Simulation summary

[DFT (PBEsol)] triclinic Ti2SiGeN4O2 in P1, triclinic: mean electronic relative permittivity = 4.876, long-wavelength refractive index (mean over directions) = 2.208